With PET-MAD-S 1.6 (machine-learned potential), we obtain for ordered In2S1.5Se1.5 in R32 a bulk modulus of 72 GPa.

Calculations on Al3 O6 Sc1 in Cm with GGA-PBEsol yield a mean electron effective mass of 0.39 electron masses.

Calculations on C3 Si2 in R3m with GFN1-xTB (tight binding) yield a density of states within about 0.2 eV of the Fermi level of 0.167 states/eV per atom.

Calculations on Ge2 Sc2 Te5 in P-3m1 with rev-vdW-DF2 yield a mean electron effective mass of 0.49 electron masses.